{"formula": "Ag2CdSnSe3S", "sg": "Cm", "case": "(11-2) surface, ending in Ag over S, from the bulk band edges", "xc": "HSE06", "VBM depth below vacuum [eV]": 5.98}
{"formula": "Ca5CoO6", "sg": "C2/m", "case": "(111) surface, ending in Ca2O2 over CaCoO2, from the bulk band edges", "xc": "r2SCAN+U", "VBM depth below vacuum [eV]": 4.08}
{"formula": "Ba₂Mg₁₂Sn₇", "sg": "P3̄, #147", "case": "(101̄0) facet, terminated by Mg over MgSn, from the bulk band edges", "xc": "r²SCAN", "VBM depth below vacuum [eV]": 3.83}
{"formula": "MgGa₂F₆", "sg": "C2/c, #15", "case": "(010) facet, terminated by 2 F over 2 F and Mg, from the bulk band edges", "xc": "HSE06", "VBM depth below vacuum [eV]": 8.58}
{"formula": "InGaAs₂", "sg": "I4̄2d, #122", "case": "(101) facet, terminated by a half-occupied layer of As over Ga, from the bulk band edges", "xc": "r2SCAN+rVV10", "VBM depth below vacuum [eV]": 4.79}
{"formula": "In4Te3", "sg": "Pnnm", "case": "(100) surface, ending in In over In and InTe3, from the bulk band edges", "xc": "HSE06", "VBM depth below vacuum [eV]": 4.18}
{"formula": "RbAg₃Te₂", "sg": "C2/m, #12", "case": "(111) facet, terminated by Ag over Te, from the bulk band edges", "xc": "HSE06", "VBM depth below vacuum [eV]": 4.45}
{"formula": "Sr₄NiO₆", "sg": "R3̄c, #167", "case": "(011̄2) facet, terminated by a half-occupied layer of Sr over O, from the bulk band edges", "xc": "r2SCAN+U", "VBM depth below vacuum [eV]": 2.48}
{"formula": "ZnInON", "sg": "Pmc2₁, #26", "case": "(110) facet, terminated by ZnInON over ZnInON, from the bulk band edges", "xc": "r²SCAN", "VBM depth below vacuum [eV]": 5.60}
{"formula": "Y₆MoO₁₂", "sg": "R3̄, #148", "case": "(112̄0) facet, terminated by Y over O, from the bulk band edges", "xc": "r²SCAN", "VBM depth below vacuum [eV]": 4.26}
{"formula": "Sb2Te2S", "sg": "Pnma", "case": "(110) surface, ending in Te over Te, Sb and Sb, from the bulk band edges", "xc": "r2SCAN+rVV10", "VBM depth below vacuum [eV]": 5.02}
{"formula": "Ga₂AlN₃", "sg": "Imm2, #44", "case": "(100) facet, terminated by Ga₂AlN₃ over Ga₂AlN₃, from the bulk band edges", "xc": "HSE06", "VBM depth below vacuum [eV]": 6.61}